Simulation summary

α-cristobalite SiO2(101) with 4.9 single silanols per nm², band of the O-H stretch of OH bonded to La and Si (one mode per cell) at the reacting site after the step La-O-H* + HfCl4 → La-O-HfCl3* + HCl (earlier: LaCp3 binds at O-H and loses Cp as CpH, then H2O replaces the grafted group's Cp with OH, releasing CpH (twice)), 1.6 nm² cell; r2SCAN+rVV10 (remark: not checked against measurements; the product may have lower forms); infrared intensity (per cell, field normal to the surface) 1.9 km/mol
bare buckled-dimer Si(100)-p(2×2) surface, band of the symmetric Hf-C stretch of CH bonded to two C and Hf (one mode per cell) at the reacting site after the step HfCp(NMe2)3 → Hf(C5H5)(NMe2)2* + NMe2*, 1.2 nm² cell; DFT (PBEsol) (remark: not checked against measurements; the product may have lower forms); infrared intensity (per cell, field normal to the surface) 0.1 km/mol
β-Si3N4(0001) with NH2 and NH coverages of 6.0 and 6.0 nm⁻², band of the N-H stretch of NH bonded to Hf and N (one mode per cell) at the reacting site after the step N-HfCl3* + N2H4 → N-HfCl2(NHNH2)* + HCl (earlier: HfCl4 binds at N-H and loses Cl as HCl), 1.5 nm² cell; r2SCAN+rVV10 (remark: not checked against measurements; the product may have lower forms); infrared intensity (per cell, field normal to the surface) 0.0 km/mol